First-principles data

Q: What does r2SCAN with HSE06 band edges + a polaron self-interaction correction give for a Gd atom occupying a Hf lattice site (Gd_Hf) in monoclinic HfO2 (P2_1/c, No. 14) (remark: a charge may not be stable; such peaks were too low in GaN; this method missed its lab check on levels)?
A: The photoluminescence peak energy for radiative recombination of a conduction-band electron with the defect in charge state 0 is 3.93 eV.